Computed values

a-HfO$_2$/a-In$_3$GaZn$_2$O$_8$ stack, O vacancy (charge 0; 0.1 Å into the amorphous HfO2 from the interface; nearest its centre are Zn at 1.5 Å, Hf at 2.0 Å and O at 2.1 Å) in a stack by PBEsol on HSE06 geometries (remark: atoms' shifts narrowly missed their lab check; one small model of the interface) -> initial-state shift in the 3d binding energy of one indium atom caused by the defect centered 3.5 Å away -0.04 eV, initial-state O 1s core-electron binding energy shift (ΔCEBE) induced by the defect on one atom lying 3.6 Å from its centre, the lower in value of 2 classes at that radius -0.32 eV, initial-state O 1s BE shift due to the defect for the atom with the higher of 2 distinct values 3.6 Å from its center 0.03 eV, initial-state shift in the 1s binding energy of one oxygen atom caused by the defect centered 3.7 Å away 0.01 eV
a-HfO$_2$/a-InGaZnO$_4$ stack, Ga vacancy with added 2 H (charge -1; 4.0 Å into the amorphous InGaZnO4 from the interface; nearest its centre are In at 0.4 Å, O at 2.0 Å and O at 2.1 Å) in a stack by PBEsol on HSE06 geometries (remark: atoms' shifts narrowly missed their lab check; one small model of the interface; includes a wider rearrangement of the stack; the passivant doesn't stay bonded at the defect) -> initial-state shift in the 3d binding energy of one indium atom caused by the defect centered 0.4 Å away 0.06 eV, initial-state shift in the 1s binding energy of one oxygen atom caused by the defect centered 2.0 Å away 0.32 eV, initial-state shift in the 1s binding energy of one oxygen atom caused by the defect centered 2.1 Å away -0.47 eV, initial-state O 1s core-electron binding energy shift (ΔCEBE) induced by the defect on one atom lying 2.3 Å from its centre, the lower in value of 2 classes at that radius -0.28 eV, initial-state O 1s BE shift due to the defect for the atom with the higher of 2 distinct values 2.3 Å from its center 1.28 eV, initial-state shift in the 2p binding energy of one gallium atom caused by the defect centered 3.2 Å away -0.19 eV